compound & case & functional & remark & result \\
\hline
the reaction 31 Ni(Me-amd)2(g) + 12 SiHCl3(g) → Ni31Si12(s) + 62 CH3NC(CH3)NCH2(g) + 19 H2(g) + 36 HCl(g) & Me-amd: N,N'-dimethylacetamidinate & r2SCAN+rVV10//rev-vdW-DF2 & this method missed its lab check, putting depositions too far uphill & reaction energy without zero-point or thermal corrections 74.44 eV; reaction free energy ΔG(T = 200 °C, p$_i$ = 1 bar for each gas) 12.89 eV; reaction free energy ΔG(T = 300 °C, p$_i$ = 1 bar for each gas) 2.13 eV; reaction free energy ΔG(T = 400 °C, p$_i$ = 1 bar for each gas) -8.66 eV \\
a-GeSe$_2$ & one CH4 molecule, solute at rest in its lowest-energy site in one amorphous cell, centred 3.45 Å from the nearest atom of the solute-free host, minimum solute–host separation r(H–Se) = 2.98 Å & r2SCAN+rVV10 & a learned potential made the glass & net Bader charge on the molecule -0.04 e; maximum intramolecular bond distance 1.093 Å; largest single-atom displacement of the glass network 0.16 Å; strain energy of the glass network 0.01 eV \\
amorphous In-Ga-Zn-O (In:Ga:Zn = 1:4:1) & Ga atom (neighbours O at 1.83, 1.83, 1.86 and 1.92 Å; nearest metal Ga at 2.74 Å; 2.32 Å from the defect) at an O vacancy (charge +2; the missing O was bonded to 2 Ga and 1 Zn; nearest metals Ga at 2.3 Å, Zn at 2.4 Å, Ga at 2.6 Å, Ga at 3.5 Å and Ga at 3.6 Å) & HSE06 ΔSCF on r2SCAN geometries & not checked against measurements; a learned potential made the glass; without the cell's charged background, about 0.2 eV higher per unit of positive charge & gallium 2p core-level binding energy minus its mean value in the film without defects 0.41 eV \\
cyclo[CCCHCH$_2$CHCCHCH]* on Pt(111) & - & r2SCAN+rVV10//rev-vdW-DF2 & the same calculation in rev-vdW-DF2 missed its lab check & E$_f$ (vs. CH$_4$(g), H$_2$(g)) 9.13 eV \\
pristine GaN(10$\bar{1}$0) & surface Ga atom (bonded to 3 N, and to O of the adsorbate; 0.1 Å below the adsorbate-free surface's top heavy atom; one of 2 alike) beside reacted H2O2 (split into HO2 (on Ga) and H (on N)), 1.01 nm⁻² coverage & HSE06 ΔSCF on r2SCAN+rVV10 geometries & its lab check passed, but had no case like this; other products may be lower & gallium 2p3/2 core-electron binding energy shift (ΔCEBE) from the same level in the substrate 0.45 eV \\
H transfer from adsorbed CpH to the Al-terminated NiAl(100) surface to leave adsorbed Cp & - & optB88-vdW//rev-vdW-DF2 & not checked against measurements & reaction energy relative to isolated adsorbed species, without coadsorbate interactions -0.10 eV \\
Co(CH$_2$CHCH$_2$)(CO)$_3$* + O* → Co(CH$_2$CHCH$_2$)(CO)$_2$* + CO$_2$* step on the (0001) surface of Co & - & harmonic transition-state theory on rev-vdW-DF2 & this method missed its lab check on barriers; a ligand is bound by another atom than usual; the saddle is only one stage's, and another may be higher; DFT didn't follow the whole path & log10 of the site-normalized forward rate constant in s⁻¹ at unit coverages, 200 °C -2.7; log10 of the site-normalized forward rate constant in s⁻¹ at unit coverages, 300 °C -0.1; log10 of the site-normalized forward rate constant in s⁻¹ at unit coverages, 400 °C 1.8 \\
(001)-oriented polar orthorhombic ZrO$_2$ (space group Pca2_1) between short-circuited nitrogen-terminated ZrN(111) electrodes & 8 cation planes thick, rock-salt ZrN strained to fit the film, single domain, polarization counted from cubic fluorite, planes counted from the interface that the polarization points away from & r2SCAN+rVV10 & not checked against measurements; the electrode is strained by up to 6.2%; an electrode reconstructed; an interface reacted & average Bader charge of the cations in cation plane 1 2.61 e; average Bader charge of the cations in cation plane 2 2.68 e; average Bader charge of the cations in cation plane 3 2.68 e; average Bader charge of the cations in cation plane 4 2.68 e; average Bader charge of the cations in cation plane 5 2.68 e; average Bader charge of the cations in cation plane 6 2.68 e \\